Calculated properties

Crystal & Space group & Case & Functional & Lowest zone-centre optic mode frequency (negative when imaginary) [cm^-1] \\
\hline
Ti$_2$TaNb$_3$ & Cmmm, #65 & on the lattice of Ti2TaMo3 & DFT (r2SCAN) & 75.40 \\
Hf2RhZn & Fm-3m & - & optPBE-vdW & 76.26 \\